DFT results

We ran r²SCAN on VC (vanadium(IV) carbide) [Fm-3m, #225] (under uniaxial tension along [111], all other stress components relaxed) and found that its Young's modulus (at small strain) is 511 GPa.
We ran r²SCAN+rVV10 on Sb2Te3 (diantimony tritelluride) [R-3m, #166] (tetradymite structure, tensile loading in the [0001] direction, all other stress components relaxed to zero) and found that its Young's modulus (at small strain) is 25.3 GPa.